{"compound": "amorphous InGaZnO4 cooled from the melt at 270 K/ps", "system": "In atom (bonded to 6 O at 2.11 to 2.35 Å), defect-free, quenched sample 7", "method": "HSE06 on r²SCAN geometries", "remark": "such values missed their lab check, which had only other elements; a learned potential made the glass", "C_Q(¹¹⁵In) [MHz]": -190}